Simulation summary

Calculations on BiAs₃Se₃O₄ (Amm2, orthorhombic) with SCAN+rVV10 (remark: doubtful: it includes the strain energy of another functional's geometry) yield a ΔE_f of -0.5 eV/atom. With PET-OMat-S (machine-learned potential), we obtain for NiSn₄ (Ccce, orthorhombic) a ΔE_f of -0.1 eV/atom. Calculations on Sr2CdSb2 (Cmc21) with DFT-HSE06 yield a ΔE_f of -1.0 eV/atom. With PET-OMat-S (machine-learned potential), we obtain for Sc2RhZn (P4/mmm) a ΔE_f of -0.7 eV/atom. Calculations on SnSTe (Pmc2₁, orthorhombic) with DFT (LDA) yield a ΔE_f of -0.3 eV/atom. Calculations on YTaN₂O (Pmc2₁, orthorhombic) with DFT-PBEsol yield a ΔE_f of -2.1 eV/atom. With DFT-PBEsol, we obtain for MgZnPbSnTe₄ (P2/m, monoclinic) a ΔE_f of -0.4 eV/atom. Calculations on ordered Hf₀.₆Ti₀.₄N (I4/mmm, tetragonal) with mBEEF (remark: doubtful: it includes the strain energy of another functional's geometry) yield a ΔE_f of -1.8 eV/atom. With DFT-HSE06, we obtain for Au8ZnAl2 (P-1) (remark: doubtful: it includes the strain energy of another functional's geometry) a ΔE_f of -0.2 eV/atom. With DFT (LDA), we obtain for Sr₃SiCl₂ (Immm, orthorhombic) (remark: doubtful: it includes the strain energy of another functional's geometry) a ΔE_f of -1.5 eV/atom. With optB86b-vdW, we obtain for PdAu₂Al₆ (Immm, orthorhombic) (remark: doubtful: it includes the strain energy of another functional's geometry) a ΔE_f of -0.5 eV/atom. With DFT-r2SCAN, we obtain for MgAu5Cu4 (P4/mmm) a ΔE_f of -0.2 eV/atom. With DFT-r2SCAN, we obtain for Cs4HF2Br (Pmmm) a ΔE_f of -1.9 eV/atom. With AM05, we obtain for scheelite-type YVO₄ (I4₁/a, tetragonal) (remark: doubtful: it includes the strain energy of another functional's geometry) a ΔE_f of -3.0 eV/atom. With DFT-r2SCAN, we obtain for Rb₂TiCl₄Br₂ (I4/mmm, tetragonal) a ΔE_f of -2.0 eV/atom. Calculations on ordered CuTe₀.₁₂₅Se₀.₃₇₅S₀.₅ (P1, triclinic) with DFT-PBEsol yield a ΔE_f of -0.1 eV/atom.